Simulation summary

When O in an interstitial position in Ta5N6 (P6_3/mcm, No. 193) (under 1 bar each of H2O and H2, if no compound forms) is calculated with r2SCAN+rVV10 on rescaled r2SCAN geometries (remark: not checked against measurements; the real crystal is probably full of vacancies, unlike this ideal one), the common logarithm of the equilibrium O-to-host atom ratio in solid solution at 100 °C is -41.9, the common logarithm of the equilibrium O-to-host atom ratio in solid solution at 400 °C is -24.3 and the common logarithm of the equilibrium O-to-host atom ratio in solid solution at 800 °C is -16.1. We ran LAK ΔSCF on r2SCAN geometries on an O atom (neighbours Zn at 1.83 Å (which has 4 O), Zn at 1.86 Å (4 O), Zn at 1.91 Å (4 O); 2.74 Å from the defect) at an O vacancy (charge +2; the missing O was bonded to 1 Ga and 2 Zn; nearest metals Ga at 2.4 Å, Zn at 2.7 Å, Zn at 2.7 Å, Zn at 2.7 Å and Zn at 2.8 Å) in amorphous Ga-Zn oxide (Ga:Zn = 1:5) (remark: not checked against measurements; a learned potential made the glass; without the cell's charged background, about 0.2 eV higher per unit of positive charge) and found that its ΔBE(O 1s) relative to the O mean in the defect-free film is -0.66 eV.